Calculated properties

τ-MnAl (P4/mmm), Fe substituting for Mn, 1 in 16; HSE06 (remark: doubtful); total spin moment per cell: 57.18 μ_B